Calculated properties

Mo2C (I41/amd) | DFT (r2SCAN) | E_form: -0.06 eV/atom [experiment: Mo2C (phase not stated): formation enthalpy = -10.9 kcal/mol (298 K)]
strontium thulium silicide (Sr3Tm2Si5) (P2_1/m, No. 11) | DFT (r2SCAN) | E_form: -0.62 eV/atom
Na-Hg-Bi compound NaHgBi (Pnma, No. 62) | r2SCAN+rVV10 | E_form: -0.22 eV/atom
Hf4Zr3N (I4/mmm) | DFT (r2SCAN) | E_form: -0.44 eV/atom
La-Co-Ru compound La2Co3Ru (C2/m, No. 12) | DFT (r2SCAN) | E_form: -0.01 eV/atom
V-Ru-Ag compound V2RuAg (P4/nmm, No. 129), spin polarization neglected | DFT (r2SCAN) | E_form: -0.26 eV/atom
potassium lanthanum nickel nitride (KLaNiN2) (Cmce, No. 64) | DFT (r2SCAN) | E_form: -0.59 eV/atom
Fe-Pd-Ag compound Fe2PdAg (P4/mmm, No. 123) | DFT (r2SCAN) | E_form: 0.04 eV/atom